BeZnSe2 (Cm), (010) facet, outermost layer BeZnSe2, subsurface BeZnSe2, from the bulk band edges; r²SCAN; conduction band minimum below the vacuum level 2.93 eV
Fe3LaBa2O9 (P-3m1), (01-12) facet, outermost layer half a plane of O, subsurface LaFeO, from the bulk band edges; r²SCAN; conduction band minimum below the vacuum level 4.55 eV